Calculations on a two-dimensional crystal of actinium thallium iodide AcTlI with HSE06 yield an E_vac − E_VBM of 4.07 eV.
With HSE06, we obtain for the (010) surface of cesium rubidium indium oxide CsRbIn2O2 (space group Cm) (thickness t = 5.3 Å) (remark: doubtful: the cells may differ in a second way, such as a distortion that only some of them made, so their differences needn't come from the stated change) an E_vac − E_VBM of 3.04 eV.
Calculations on the (11-20) surface of potassium hexafluoroosmate(V) (space group R-3) (thickness t = 7.5 Å) with r2SCAN yield an E_vac − E_VBM of 8.02 eV.
With HSE06, we obtain for the (001) surface of copper palladium bismuth selenide CuPdBiSe3 (space group P2_12_12_1) (thickness t = 6.7 Å) an E_vac − E_VBM of 5.69 eV.
With PBEsol, we obtain for the (010) surface of magnesium cadmium oxide Mg2CdO3 (space group Cc) (thickness t = 10.1 Å) an E_vac − E_VBM of 5.56 eV.
With AM05, we obtain for the (100) surface of magnesium mercury selenide MgHg4Se5 (space group I-4m2) (thickness t = 8.7 Å) an E_vac − E_VBM of 5.38 eV.
Calculations on a neutral vacancy on the Se sublattice in a sheet of Hf3S2SeTe3 (supercell of 36 atoms) with HSE06 (remark: doubtful: the k-mesh, or the interpolation on it, may be too coarse) yield an E_vac − E_VBM of 4.48 eV.
With PBEsol, we obtain for a rubidium iron molybdate(10-10) slab (space group P-3) (thickness t = 4.9 Å) (remark: not the ground state) an E_vac − E_VBM of 6.56 eV.
Calculations on the (110) surface of cesium manganese bromide Cs2MnBr6 (space group Fm-3m) (thickness t = 11.2 Å) with PBEsol yield an E_vac − E_VBM of 6.16 eV.
Calculations on a chalcopyrite silver indium selenide(110) slab (space group I-42d) (thickness t = 6.4 Å) with PBEsol yield an E_vac − E_VBM of 5.63 eV.
Calculations on the (110) surface of rubidium thallium sulfide RbTlS (space group C2/m) (thickness t = 16.8 Å) with PBEsol yield an E_vac − E_VBM of 3.72 eV.
Calculations on a thin (010)-oriented layer of silver cobalt nickel fluoride AgCo2NiF8 (thickness t ≈ 10 Å (ordered-cell indices)) with HISS (remark: not the ground state) yield an E_vac − E_VBM of 7.51 eV.
Calculations on the (11-20) surface of wurtzite CdO (space group P63mc) (7.2 Å film) with PBEsol yield an E_vac − E_VBM of 6.00 eV.
Calculations on an InGa4As2Sb3(100) slab (space group I-4m2) (thickness t = 8.5 Å) with HISS yield an E_vac − E_VBM of 5.05 eV.
With HSE06, we obtain for the (010) surface of magnesium cadmium telluride MgCd2Te3 (space group Cc) (thickness t = 20.6 Å) an E_vac − E_VBM of 5.92 eV.
With vdW-DF-C09, we obtain for a two-dimensional crystal of HfPt2S3Se3 (space group Cm) (3L) (remark: doubtful) an E_vac − E_VBM of 5.62 eV.